{"formula": "Sc5N4P", "sg": "R-3m, rhombohedral", "case": "neutral Sc vacancy (site 2 of 3), 30-atom cell", "xc": "DFT (r2SCAN)", "DOS near EF (about ±0.4 eV) [states/eV per atom]": 0.093}
{"formula": "orthorhombic SnS", "sg": "Pnma, orthorhombic", "case": "(010) surface plane, 6.0 Å film", "xc": "DFT (LDA)", "remark": "doubtful", "E_vac − E_VBM [eV]": 5.04, "experiment": "SnS (Pnma): ionisation energy 4.71 eV (single crystal, 300 K, XPS)"}
{"formula": "ordered Mo0.25W0.75S2", "sg": "Imm2, orthorhombic", "case": "neutral S vacancy (site 1 of 4), 24-atom cell", "xc": "PBE+D3(BJ)", "average outward movement of the atoms coordinating the defect site [angstrom]": -0.043, "greatest distance moved by any host atom [angstrom]": 0.051}
{"formula": "Ni2GeSi", "sg": "P21/m", "case": "(001) surface, 17.0 Å film", "xc": "DFT (r2SCAN)", "work function φ [eV]": 4.59}